Y3Ga2InN6 (Cm)
functional: PBEsol
density: 6.643 g/cm³
mean distance to the nearest neighbour: 2.185 Å
lattice constant a: 15.04 Å
lattice constant b: 3.257 Å
lattice constant c: 6.334 Å
β of the conventional cell: 102.8 °

Hf5ZrN4 (Pm)
functional: r2SCAN
density: 12.43 g/cm³
mean distance to the nearest neighbour: 2.261 Å
lattice constant a: 5.558 Å
lattice constant b: 3.209 Å
lattice constant c: 8.003 Å
β of the conventional cell: 103.3 °